{"formula": "bare, unpassivated (-111) surface of the monoclinic polymorph of HfO2", "case": "Zr atom (in Cl3Zr; bonded to 3 Cl, and to 2 O of the surface) of the adsorbed product of the step ZrCl4 → ZrCl3* + Cl*, coverage 0.76 per nm²", "xc": "r²SCAN+rVV10", "remark": "the product may have lower forms", "shortest bond length Zr-Cl [Å]": 2.36, "longest bond length Zr-Cl [Å]": 2.46, "shortest bond length Zr-O (to the surface) [Å]": 1.95, "longest bond length Zr-O (to the surface) [Å]": 2.22, "height above the adsorbate-free surface's top heavy atom [Å]": 1.2}